First-principles data

Task: estimate the r2SCAN+rVV10 and r2SCAN result for BiSbTeSe2 (#160).
Answer: mean polar LO phonon energy 18 meV

Task: estimate the r2SCAN with spin–orbit coupling result for electron carriers in Mg2InSbN4 (#31).
Answer: Seebeck coefficient α for a doping density of 1e+18/cm³ at room temperature -271 uV/K, Seebeck coefficient α for a doping density of 1e+19/cm³ at room temperature -106 uV/K and Seebeck coefficient α for a doping density of 1e+20/cm³ at room temperature -28 uV/K

Q: What does r2SCAN with spin–orbit coupling give for electron carriers in barium cadmium pyrophosphate (#2)?
A: The Seebeck coefficient α for a doping density of 1e+18/cm³ at 900 K is -570 uV/K, the Seebeck coefficient α for a doping density of 1e+19/cm³ at 900 K is -373 uV/K, the Seebeck coefficient α for a doping density of 1e+20/cm³ at 900 K is -188 uV/K and the Seebeck coefficient α for a doping density of 1e+21/cm³ at 900 K is -55 uV/K.

Q: What does r2SCAN+U give for NiGa(BO3)2 (#2)?
A: The √⟨u²⟩ per Cartesian component for Ni at 298 K is 0.054 angstrom, the √⟨u²⟩ per Cartesian component for Ga at 298 K is 0.061 angstrom, the √⟨u²⟩ per Cartesian component for B at 298 K is 0.064 angstrom and the √⟨u²⟩ per Cartesian component for O at 298 K is 0.068 angstrom.

Task: estimate the r2SCAN+U and HSE06 result for CrP3O9 (C2/c) (remark: has imaginary modes).
Answer: electronic dielectric constant 2.73, refraction index 1.65, optical birefringence 0.020, sub-gap reflectivity R 0.060, electronic polarisability 13.9 Å³ per formula unit and frequency of the highest polar LO mode 1344 cm^-1

Task: estimate the r2SCAN meta-GGA result for KV2SbO8 (Pnma).
Answer: RMS atomic displacement (Sb, a axis, 298 K) 0.083 angstrom, root mean square displacement (RMSD) of Sb along the crystallographic b axis at 298 K 0.068 angstrom, u_rms,∥c(Sb, 298 K) 0.076 angstrom, RMS atomic displacement (O, a axis, 298 K) 0.119 angstrom, root mean square displacement (RMSD) of O along the crystallographic b axis at 298 K 0.124 angstrom and u_rms,∥c(O, 298 K) 0.120 angstrom

Task: estimate the r2SCAN meta-GGA result for orthorhombic CaZrO3 (Pnma).
Answer: Ca phonon band center 206 cm^-1, Zr phonon band center 228 cm^-1 and O phonon band center 395 cm^-1

Q: What does r2SCAN+U give for CoTiF6 (#148)?
A: The cell volume per atom is 13 Å³/atom.